First-principles data

r2SCAN gives triclinic BeCu<sub>2</sub>SnSeS<sub>3</sub> (P1) a volume of 19.1 Å³/atom.